DFT results

We ran DFT-HSE06 on Al6N5Sb (R3) and found that its atomic volume is 12.6 Å3/atom.